Computed values

With GGA-PBE, we obtain for InBP2 (R3m) a lowest ω_opt(Γ) (< 0 if imaginary) of 88.09 cm-1.

Calculations on Mg2SnBr6 (C2/m) with PET-OMat-S+D3(BJ) (machine-learned potential) yield a lowest ω_opt(Γ) (< 0 if imaginary) of 38.84 cm-1.

Calculations on InGaAlAs3 (Imm2) with GGA-PBE yield a lowest ω_opt(Γ) (< 0 if imaginary) of 57.43 cm-1.

With EAM (force field), we obtain for CoPdNi (P3m1) a lowest ω_opt(Γ) (< 0 if imaginary) of 87.45 cm-1.

With SevenNet-0 (machine-learned potential), we obtain for Nb2Cr2CN (P4mm) a lowest ω_opt(Γ) (< 0 if imaginary) of 98.89 cm-1.

Calculations on Cd3SSeTe (Cm) with GGA-PBE yield a lowest ω_opt(Γ) (< 0 if imaginary) of 37.25 cm-1.

With PET-OMat-S (machine-learned potential), we obtain for ordered InP0.6As0.4 (Imm2) a lowest ω_opt(Γ) (< 0 if imaginary) of 47.78 cm-1.

With GGA-PBEsol, we obtain for TaW3Mo (Fmm2) a lowest ω_opt(Γ) (< 0 if imaginary) of 75.29 cm-1.

Calculations on NiZnInBi (P3m1) with MACE-MPA-0 (machine-learned potential) yield a lowest ω_opt(Γ) (< 0 if imaginary) of 89.05 cm-1.

Calculations on TaWMo2 (Fm-3m) with GGA-PBE yield a lowest ω_opt(Γ) (< 0 if imaginary) of 161.1 cm-1.

Calculations on La2PtAlSi2 (Imm2) with MACE-MPA-0 (machine-learned potential) yield a lowest ω_opt(Γ) (< 0 if imaginary) of 75.74 cm-1.

With GGA-PBE, we obtain for Pb2SnS2Se (P3m1) a lowest ω_opt(Γ) (< 0 if imaginary) of 23.74 cm-1.

With PET-OMAD-S+D3(BJ) (machine-learned potential), we obtain for Cd2ZnCl6 (C2/m) a lowest ω_opt(Γ) (< 0 if imaginary) of 31.52 cm-1.

With DFT-LDA, we obtain for Cd2HgCl6 (C2/m) a lowest ω_opt(Γ) (< 0 if imaginary) of 31.18 cm-1.

With PET-OMat-S (machine-learned potential), we obtain for YVAs4 (Pmn2_1) a lowest ω_opt(Γ) (< 0 if imaginary) of 64.23 cm-1.

With GGA-PBE, we obtain for AuCuSnBi (P3m1) a lowest ω_opt(Γ) (< 0 if imaginary) of 67.33 cm-1.